Simulation summary

rev-vdW-DF2 run on *HfH(NH)F → *Hf(NH)F + *H on the Hf/N-terminated HfN(100) facet finished: breaking Hf-H bond distance at the TS = 3.36 Å, modulus of the imaginary harmonic frequency of the transition structure on a rigid slab = 348 cm-1, Q_ads^TS (Bader, net) = -1.08 e, E_ZPE(TS) − E_ZPE(IS) = -0.07 eV